DFT results

At the r2SCAN level, SrZnOSe (P6_3mc) shows a cell volume per atom of 20.7 A^3/atom.

At the HSE06 level, La2Fe2O3Te2 (I4/mmm) shows a computed band gap E_g of 2.26 eV.